Calculated properties

Formula & Case & Theory & Remark & Log10 of the rate constant of the reaction from the adsorbed state in s⁻¹ (250 °C) \\
\hline
a-SiO2 with 4.1 F/nm² & reaction aniline → NHPh* + H* (by N-H scission, opening one of the surface's Si-O bonds), surface cell area 1.45 nm², p = 10 Pa & transition-state theory on ωB97M-V//r2SCAN+rVV10 & r2SCAN+rVV10 missed its lab check on sticking probabilities; one patch of a glass that a learned potential made; the slab has a lower form; with estimated vibrations & -1.6 \\